Computed values

HfW2VC4 in P4/mmm, tetragonal was studied in HSE06, where its density of electronic states g(E) within roughly 0.2 eV on either side of the Fermi level equals 0.337 states/eV per atom. ZrNiCuAl in F-43m was studied in SOGGA11, where its density of electronic states g(E) within roughly 0.2 eV on either side of the Fermi level equals 0.487 states/eV per atom and its mean Fermi speed equals 3.535 10⁵ m/s. Within mBEEF, MoSi2-type Au2Al ((110)-plane biaxial strain: +1%) is found to have a density of electronic states g(E) within roughly 0.2 eV on either side of the Fermi level of 0.227 states/eV per atom, a mean Fermi speed of 12.02 10⁵ m/s, a ΔE vs. the undeformed cell of 2.050 meV/atom and a half-trace of the in-plane stress tensor (compression negative) of 1.987 GPa. Within r2SCAN, CuIn in P6/mmm is found to have a density of electronic states g(E) within roughly 0.2 eV on either side of the Fermi level of 0.316 states/eV per atom, an isotropically averaged Drude plasma energy of 6.510 eV, a Drude plasma frequency for light polarized in the basal plane of 6.210 eV, a c-axis Drude plasma frequency of 7.070 eV, a direction-averaged ρλ of 11.87 10⁻¹⁶ Ω m² and a basal-plane ρλ of 12.67 10⁻¹⁶ Ω m². Within AM05, Y2N in R-3m is found to have a density of electronic states g(E) within roughly 0.2 eV on either side of the Fermi level of 1.045 states/eV per atom. Within LDA, FeSi2 in Fm-3m is found to have a density of electronic states g(E) within roughly 0.2 eV on either side of the Fermi level of 0.862 states/eV per atom and a mean Fermi speed of 4.125 10⁵ m/s. HfPdCuSn in F-43m, cubic was studied in BLYP, where its density of electronic states g(E) within roughly 0.2 eV on either side of the Fermi level equals 0.408 states/eV per atom, its mean Fermi speed equals 6.155 10⁵ m/s, its Voigt–Reuss–Hill shear modulus equals 15.60 GPa, its Young's modulus (Voigt–Reuss–Hill average) equals 44.71 GPa, its C11 equals 114.6 GPa and its C12 equals 109.0 GPa. gamma'-MoC in P63/mmc (at 12 GPa) was studied in SCAN+rVV10, where its density of electronic states g(E) within roughly 0.2 eV on either side of the Fermi level equals 0.314 states/eV per atom. MgCu4S3Te2 in R3m, rhombohedral was studied in PBEsol, where its density of electronic states g(E) within roughly 0.2 eV on either side of the Fermi level equals 0.707 states/eV per atom. Within PBEsol, Sc4PSe3 in Pm-3m, cubic (ε_biax = +2% in the (111) plane, all other strains zero) is found to have a density of electronic states g(E) within roughly 0.2 eV on either side of the Fermi level of 0.495 states/eV per atom, a ΔE vs. the undeformed cell of 9.921 meV/atom and a half-trace of the in-plane stress tensor (compression negative) of 3.954 GPa. CoNi5 in P-62m, hexagonal (same cell size and shape as CoPd5) was studied in PBEsol, where its density of electronic states g(E) within roughly 0.2 eV on either side of the Fermi level equals 2.064 states/eV per atom, its spin polarisation in the vicinity of the Fermi level equals -81.12 % and its highest spin moment of any atom equals 2.047 μ_B. Within HSE06, Ti2NiAl3 in R-3m (on the lattice of Ti2PdAl3) (remark: doubtful: a missing or small moment may come from starting with too little spin, or none) is found to have a density of electronic states g(E) within roughly 0.2 eV on either side of the Fermi level of 0.621 states/eV per atom. AuSn2In in I-4m2 was studied in LAK, where its density of electronic states g(E) within roughly 0.2 eV on either side of the Fermi level equals 0.376 states/eV per atom and its mean Fermi speed equals 10.77 10⁵ m/s. Within r2SCAN+SOC, Nb5Mo3 in P4/mmm (at 6 GPa) is found to have a density of electronic states g(E) within roughly 0.2 eV on either side of the Fermi level of 0.712 states/eV per atom. Within LDA, Ca2Rh in I4/mmm is found to have a density of electronic states g(E) within roughly 0.2 eV on either side of the Fermi level of 0.564 states/eV per atom and a mean Fermi speed of 5.343 10⁵ m/s. Within mBEEF, ordered Zr0.5Ti0.5Te2 in C2/m, monoclinic (+2.4% [100] uniaxial strain, lateral dimensions fixed) is found to have a density of electronic states g(E) within roughly 0.2 eV on either side of the Fermi level of 0.310 states/eV per atom. Ta2SiC in P63/mmc was studied in OFR2, where its density of electronic states g(E) within roughly 0.2 eV on either side of the Fermi level equals 0.322 states/eV per atom. RuAu in P4/nmm, tetragonal (same cell size and shape as NiAu) was studied in PBEsol, where its density of electronic states g(E) within roughly 0.2 eV on either side of the Fermi level equals 0.901 states/eV per atom and its mean Fermi speed equals 3.751 10⁵ m/s. Within r2SCAN, La4NiAl3 in Pmm2, orthorhombic (same cell size and shape as La4NiGa3) is found to have a density of electronic states g(E) within roughly 0.2 eV on either side of the Fermi level of 0.914 states/eV per atom. Within PBEsol, Pd4S (tetrapalladium sulfide) in P-421c, tetragonal (+2% [110] uniaxial strain, lateral dimensions fixed) is found to have a density of electronic states g(E) within roughly 0.2 eV on either side of the Fermi level of 0.531 states/eV per atom, a ΔE vs. the undeformed cell of 4.302 meV/atom and a σ_uniaxial (tensile > 0) of 4.572 GPa. Within PBEsol, Al3W2V in P4/mmm, tetragonal (remark: doubtful) is found to have a density of electronic states g(E) within roughly 0.2 eV on either side of the Fermi level of 0.935 states/eV per atom. Within AM05, SrRuNiSi2 in I-4m2, tetragonal is found to have a density of electronic states g(E) within roughly 0.2 eV on either side of the Fermi level of 0.396 states/eV per atom. Mg3Pt2In in P4/mmm, tetragonal was studied in LDA, where its density of electronic states g(E) within roughly 0.2 eV on either side of the Fermi level equals 0.258 states/eV per atom, its Voigt–Reuss–Hill shear modulus equals 40.39 GPa, its Young's modulus (Voigt–Reuss–Hill average) equals 104.8 GPa, its C11 equals 194.7 GPa, its C12 equals 34.49 GPa and its C13 equals 54.06 GPa. LaNiIn3 in I-4m2, tetragonal was studied in r2SCAN, where its density of electronic states g(E) within roughly 0.2 eV on either side of the Fermi level equals 0.607 states/eV per atom.